Calculated properties

Crystal	Symmetry	Functional	Remark	Result
FrAgHgS2	I-4m2, no. 119	PET-MAD-S 1.6+D3(BJ) (machine-learned potential)	-	shear modulus (Hill average) 16.16 GPa; Young's modulus (Hill average) 41.43 GPa; elastic constant C11 58.83 GPa; elastic constant C12 12.17 GPa; elastic constant C13 22.03 GPa; elastic constant C33 54.99 GPa
Ti5CrSe6	P-31m, no. 162	MACE-MPA-0 (machine-learned potential)	-	shear modulus (Hill average) 55.25 GPa; Young's modulus (Hill average) 138.2 GPa; highest zone-centre vibration of the computed cell 237.0 cm⁻¹; Poisson's ratio (Hill average) 0.251; longitudinal speed of sound in a polycrystal 5.241 km/s; transverse speed of sound in a polycrystal 3.021 km/s
FrKF2	R-3m	PET-MAD-S 1.6 (machine-learned potential)	-	shear modulus (Hill average) 10.75 GPa; Young's modulus (Hill average) 28.52 GPa; elastic constant C11 43.55 GPa; elastic constant C12 18.85 GPa; elastic constant C13 21.90 GPa; elastic constant C33 35.01 GPa
scandium tantalate	C2/m, no. 12	GGA-PBEsol	-	shear modulus (Hill average) 55.16 GPa; Young's modulus (Hill average) 149.7 GPa; Poisson's ratio (Hill average) 0.356; longitudinal speed of sound in a polycrystal 6.467 km/s; transverse speed of sound in a polycrystal 3.054 km/s
Cd6S5Se	C222, no. 21	PET-OMat-S+D3(BJ) (machine-learned potential)	-	shear modulus (Hill average) 16.51 GPa; Young's modulus (Hill average) 45.18 GPa; Poisson's ratio (Hill average) 0.369; longitudinal speed of sound in a polycrystal 4.020 km/s; transverse speed of sound in a polycrystal 1.833 km/s; elastic Debye temperature 208.3 K
sodium zinc arsenate	I-4, no. 82	SevenNet-0 (machine-learned potential)	-	shear modulus (Hill average) 16.30 GPa; Young's modulus (Hill average) 43.68 GPa; elastic constant C11 70.50 GPa; elastic constant C12 32.05 GPa; elastic constant C13 38.46 GPa; elastic constant C33 53.04 GPa
Pt5Li	C2/m, no. 12	MACE-MPA-0 (machine-learned potential)	-	shear modulus (Hill average) 68.93 GPa; Young's modulus (Hill average) 184.8 GPa; Poisson's ratio (Hill average) 0.340; longitudinal speed of sound in a polycrystal 3.971 km/s; transverse speed of sound in a polycrystal 1.953 km/s; elastic Debye temperature 264.5 K
CoNiSn4	P4/mmm, no. 123	SevenNet-0 (machine-learned potential)	-	shear modulus (Hill average) 20.79 GPa; Young's modulus (Hill average) 57.74 GPa; elastic constant C11 112.8 GPa; elastic constant C12 78.23 GPa; elastic constant C13 67.26 GPa; elastic constant C33 124.8 GPa
MgLu2HfO6	R-3, no. 148	MACE-MPA-0 (machine-learned potential)	-	shear modulus (Hill average) 70.42 GPa; Young's modulus (Hill average) 174.7 GPa; elastic constant C11 319.8 GPa; elastic constant C12 116.1 GPa; elastic constant C13 34.51 GPa; elastic constant C33 131.2 GPa
CdInAlO4	Imma, no. 74	PET-MAD-S 1.6 (machine-learned potential)	-	shear modulus (Hill average) 59.71 GPa; Young's modulus (Hill average) 159.4 GPa; Poisson's ratio (Hill average) 0.335; longitudinal speed of sound in a polycrystal 6.198 km/s; transverse speed of sound in a polycrystal 3.087 km/s; elastic Debye temperature 449.8 K
Cs4PI	R-3m, no. 166	GGA-PBEsol	-	shear modulus (Hill average) 3.50 GPa; Young's modulus (Hill average) 9.22 GPa; elastic constant C11 13.51 GPa; elastic constant C12 6.85 GPa; elastic constant C13 5.82 GPa; elastic constant C33 11.73 GPa
CdZn3Se2Te2	Cm, no. 8	PET-MAD-S 1.6+D3(BJ) (machine-learned potential)	-	shear modulus (Hill average) 22.26 GPa; Young's modulus (Hill average) 58.41 GPa; Poisson's ratio (Hill average) 0.312; longitudinal speed of sound in a polycrystal 3.805 km/s; transverse speed of sound in a polycrystal 1.989 km/s; elastic Debye temperature 221.8 K
LaGeAl3	I4mm, no. 107	PET-MAD-S 1.6 (machine-learned potential)	-	shear modulus (Hill average) 24.80 GPa; Young's modulus (Hill average) 67.42 GPa; elastic constant C11 109.9 GPa; elastic constant C12 68.88 GPa; elastic constant C13 61.56 GPa; elastic constant C33 116.2 GPa
V4I5Br3	Cm, no. 8	rVV10	not the ground state	shear modulus (Hill average) 12.51 GPa; Young's modulus (Hill average) 31.97 GPa; highest zone-centre vibration of the computed cell 224.1 cm⁻¹; largest spin moment on one atom 2.701 μB; energy of mixing from VI2 and VBr2 in the P-3m1 structure 12.29 meV/atom; Poisson's ratio (Hill average) 0.278
HfCuGa	P-6m2, no. 187	SevenNet-l3i5 (machine-learned potential)	-	shear modulus (Hill average) 35.64 GPa; Young's modulus (Hill average) 98.05 GPa; elastic constant C11 178.6 GPa; elastic constant C12 104.1 GPa; elastic constant C13 114.8 GPa; elastic constant C33 156.5 GPa
ZnSnPAs	I212121	PET-MAD-S 1.6 (machine-learned potential)	-	shear modulus (Hill average) 35.75 GPa; Young's modulus (Hill average) 89.95 GPa; Poisson's ratio (Hill average) 0.258; longitudinal speed of sound in a polycrystal 4.670 km/s; transverse speed of sound in a polycrystal 2.667 km/s; elastic Debye temperature 306.1 K
CaPbCl4	P4/mmm, no. 123	SevenNet-0 (machine-learned potential)	-	shear modulus (Hill average) 9.90 GPa; Young's modulus (Hill average) 27.19 GPa; elastic constant C11 48.50 GPa; elastic constant C12 38.95 GPa; elastic constant C13 18.61 GPa; elastic constant C33 72.08 GPa
ZrTiVSi6	Cm, no. 8	PET-OMAD-S (machine-learned potential)	doubtful: it relaxed to a cell whose proportions differ from the given one's by over 8%	shear modulus (Hill average) 40.19 GPa; Young's modulus (Hill average) 109.7 GPa; Poisson's ratio (Hill average) 0.364; longitudinal speed of sound in a polycrystal 6.386 km/s; transverse speed of sound in a polycrystal 2.951 km/s; elastic Debye temperature 407.4 K
Ru2AlGa	P4/mmm	PET-OMAD-S (machine-learned potential)	-	shear modulus (Hill average) 94.64 GPa; Young's modulus (Hill average) 246.4 GPa; highest zone-centre vibration of the computed cell 344.8 cm⁻¹; energy of mixing from RuAl and RuGa in the Pm-3m structure -4.975 meV/atom; Poisson's ratio (Hill average) 0.302; longitudinal speed of sound in a polycrystal 5.963 km/s
Cu2TlAlSe3S	P1	SevenNet-l3i5 (machine-learned potential)	-	shear modulus (Hill average) 18.41 GPa; Young's modulus (Hill average) 50.09 GPa; highest zone-centre vibration of the computed cell 381.8 cm⁻¹; energy of mixing from Cu2TlAlSe4 and Cu2TlAlS4 in the I-4 structure -0.308 meV/atom; Poisson's ratio (Hill average) 0.360; longitudinal speed of sound in a polycrystal 3.882 km/s
Sc3CoAl3Ga2	P-62m	MACE-MPA-0 (machine-learned potential)	-	shear modulus (Hill average) 62.53 GPa; Young's modulus (Hill average) 154.0 GPa; elastic constant C11 163.6 GPa; elastic constant C12 46.74 GPa; elastic constant C13 70.54 GPa; elastic constant C33 157.5 GPa
NaBaTeF	P4/nmm, no. 129	GGA-PBEsol	-	shear modulus (Hill average) 18.15 GPa; Young's modulus (Hill average) 46.48 GPa; elastic constant C11 64.91 GPa; elastic constant C12 18.60 GPa; elastic constant C13 27.42 GPa
MoTa2NbC4	Pmmm, no. 47	PET-OMAD-S (machine-learned potential)	-	shear modulus (Hill average) 146.8 GPa; Young's modulus (Hill average) 379.1 GPa; Poisson's ratio (Hill average) 0.291; longitudinal speed of sound in a polycrystal 6.573 km/s; transverse speed of sound in a polycrystal 3.567 km/s; elastic Debye temperature 536.5 K
Co3In2Ge	Cmmm, no. 65	PET-OMat-S (machine-learned potential)	-	shear modulus (Hill average) 38.44 GPa; Young's modulus (Hill average) 104.5 GPa; Poisson's ratio (Hill average) 0.359; longitudinal speed of sound in a polycrystal 4.361 km/s; transverse speed of sound in a polycrystal 2.043 km/s; elastic Debye temperature 281.5 K